MgCd3Zn3O7 (space group No. 8), [001] axis strained uniaxially by -0.8% by revPBE+D3 (remark: doubtful) => orientationally averaged effective hole mass (harmonic average) 0.384 mₑ
AlPS4 (space group No. 112), (001) in-plane biaxial strain of +1% by PBE+D3(BJ) => lattice strain Δd/d0 of the (001) planes -1.411 %